Computed values

Task: estimate the LAK on r2SCAN geometries result for an In atom (bonded to 5 O; to 6 O without the defect; 2.40 Å from the defect) at an O vacancy (charge +2; the missing O was bonded to 2 In, 1 Ga and 1 Zn; nearest metals Zn at 2.3 Å, Ga at 2.3 Å, In at 2.4 Å, In at 2.4 Å and Zn at 3.7 Å) in amorphous InGaZnO4 (cooled at 3 K/ps) (remark: such values missed their lab check, which had only other elements; a learned potential made the glass).
Answer: quadrupole coupling C_Q of ¹¹⁵In -168 MHz

Q: What does r²SCAN give for an In atom (bonded to 5 O and 1 H; to 5 O without the defect; 1.98 Å from the defect) at interstitial H (charge -1; as H on metal; nearest metals In at 1.9 Å, In at 2.0 Å, In at 2.8 Å, In at 3.3 Å and In at 3.6 Å) in amorphous In2O3 (remark: such values missed their lab check, which had only other elements; a learned potential made the glass; usually not the lowest form at this charge)?
A: The quadrupole coupling C_Q of ¹¹⁵In is -136 MHz and the field-gradient asymmetry η is 0.68.

Task: estimate the r²SCAN result for an In atom (bonded to 5 O; 3.93 Å from the defect) at an O vacancy with one H 4.0 Å away (charge -1; as H on metal; the missing O was bonded to 4 In; the metals nearest to the vacant site are In at 1.7 Å, In at 1.9 Å, In at 2.0 Å, Zn at 3.7 Å and Ga at 3.8 Å) in amorphous In-Ga-Zn oxide (In:Ga:Zn = 4:1:1) (remark: such values missed their lab check, which had only other elements; a learned potential made the glass; metals trap two of the electrons, and in HSE06 such forms are almost never as stable as charge +1).
Answer: quadrupole coupling C_Q of ¹¹⁵In 256 MHz and field-gradient asymmetry η 0.83

Task: estimate the HSE06 on r2SCAN geometries result for an In atom (bonded to 7 O at 2.10 to 2.53 Å) in amorphous In-Zn-O with In:Zn = 5:1 (undefected host, quenched structure no. 6) (remark: such values missed their lab check, which had only other elements; a learned potential made the glass).
Answer: quadrupole coupling C_Q of ¹¹⁵In -287 MHz

Q: What does LAK on r2SCAN geometries give for an In atom (bonded to 6 O; 3.90 Å from the defect) at an O vacancy (charge +2; the missing O was bonded to 2 In and 1 Ga; nearest metals In at 2.3 Å, In at 2.4 Å, Ga at 3.3 Å, In at 3.4 Å and In at 3.6 Å) in amorphous In-Ga-O with In:Ga = 1:1 (remark: such values missed their lab check, which had only other elements; a learned potential made the glass)?
A: The quadrupole coupling C_Q of ¹¹⁵In is -127 MHz.

Task: estimate the LAK on r2SCAN geometries result for an In atom (bonded to 6 O; 3.20 Å from the defect) at an O vacancy holding two H (charge +2; as one H on metal and a hydroxyl; the missing O was bonded to 2 In and 2 Ga; nearest metals Ga at 1.7 Å, In at 2.3 Å, In at 2.4 Å, Ga at 2.6 Å and In at 3.5 Å) in amorphous mixed oxide of indium, gallium and zinc in the atomic proportions 3:2:1 (remark: such values missed their lab check, which had only other elements; a learned potential made the glass).
Answer: quadrupole coupling C_Q of ¹¹⁵In 218 MHz

Q: What does HSE06 on r2SCAN geometries give for an In atom (bonded to 6 O at 2.03 to 2.33 Å) in amorphous In-Ga-O with In:Ga = 3:1 (undefected host, quenched structure no. 8) (remark: such values missed their lab check, which had only other elements; a learned potential made the glass)?
A: The quadrupole coupling C_Q of ¹¹⁵In is 193 MHz.

Task: estimate the r²SCAN result for an In atom (neighbours O at 2.06, 2.07, 2.29, 2.40 and 2.49 Å; H at 1.83 Å; nearest metal Ga at 2.99 Å; 1.83 Å from the defect) at interstitial H (charge -1; as H on metal; nearest metals In at 1.8 Å, In at 2.3 Å, In at 2.7 Å, In at 3.0 Å and Ga at 3.2 Å) in amorphous mixed oxide of indium, gallium and zinc in the atomic proportions 3:1:1 (remark: such values missed their lab check, which had only other elements; a learned potential made the glass; usually not the lowest form at this charge).
Answer: quadrupole coupling C_Q of ¹¹⁵In 343 MHz and field-gradient asymmetry η 0.80

Q: What does HSE06 on r2SCAN geometries give for an In atom (bonded to 6 O; 3.52 Å from the defect) at interstitial H (charge -1; as H on metal; nearest metals In at 1.8 Å, Zn at 1.9 Å, Ga at 2.3 Å, In at 2.6 Å and In at 3.5 Å) in amorphous In-Ga-Zn oxide (In:Ga:Zn = 2:3:1) (remark: such values missed their lab check, which had only other elements; a learned potential made the glass; usually not the lowest form at this charge; includes a lasting rearrangement of the glass)?
A: The quadrupole coupling C_Q of ¹¹⁵In is 259 MHz.

Task: estimate the HSE06 on r2SCAN geometries result for an In atom (neighbours O at 2.13, 2.16, 2.19, 2.22, 2.25 and 2.37 Å; nearest metal In at 3.26 Å; 2.53 Å from the defect) at interstitial H (charge +1; as a hydroxyl; nearest metals In at 2.5 Å, In at 2.7 Å, In at 2.7 Å, In at 2.8 Å and In at 2.9 Å) in amorphous In-Ga oxide (In:Ga = 2:1) (remark: such values missed their lab check, which had only other elements; a learned potential made the glass).
Answer: quadrupole coupling C_Q of ¹¹⁵In 190 MHz and field-gradient asymmetry η 0.47

Q: What does r²SCAN give for an In atom (bonded to 6 O; 3.78 Å from the defect) at an O vacancy (charge 0; the missing O was bonded to 1 Ga and 3 Zn; nearest metals Ga at 1.6 Å, Zn at 1.7 Å, Zn at 1.9 Å, Zn at 2.4 Å and Zn at 3.4 Å) in amorphous In-Ga-Zn oxide (In:Ga:Zn = 2:1:3) (remark: such values missed their lab check, which had only other elements; a learned potential made the glass)?
A: The quadrupole coupling C_Q of ¹¹⁵In is -324 MHz and the field-gradient asymmetry η is 0.79.

Task: estimate the HSE06 on r2SCAN geometries result for an In atom (bonded to 6 O; 3.74 Å from the defect) at an O vacancy holding one H (charge +1; as H on metal; the missing O was bonded to 2 Ga and 1 Zn; nearest metals Ga at 1.7 Å, Zn at 2.1 Å, Ga at 2.8 Å, Zn at 2.9 Å and In at 3.4 Å) in amorphous mixed oxide of indium, gallium and zinc in the atomic proportions 2:1:2 (remark: such values missed their lab check, which had only other elements; a learned potential made the glass; includes a lasting rearrangement of the glass).
Answer: quadrupole coupling C_Q of ¹¹⁵In -141 MHz

Task: estimate the r²SCAN result for an In atom (bonded to 6 O at 2.04 to 2.35 Å) in amorphous mixed oxide of indium, gallium and zinc in the atomic proportions 10:1:1 (undefected host, quenched structure no. 6) (remark: such values missed their lab check, which had only other elements; a learned potential made the glass; the sign means little, as η is near 1).
Answer: quadrupole coupling C_Q of ¹¹⁵In 267 MHz and field-gradient asymmetry η 0.90

Task: estimate the LAK on r2SCAN geometries result for an In atom (bonded to 5 O; 2.19 Å from the defect) at an O vacancy (charge +2; the missing O was bonded to 2 In and 2 Zn; nearest metals Zn at 2.0 Å, In at 2.2 Å, Zn at 2.3 Å, In at 2.4 Å and In at 3.6 Å) in amorphous In-Zn-O with In:Zn = 2:1 (remark: such values missed their lab check, which had only other elements; a learned potential made the glass; includes a lasting rearrangement of the glass).
Answer: quadrupole coupling C_Q of ¹¹⁵In 152 MHz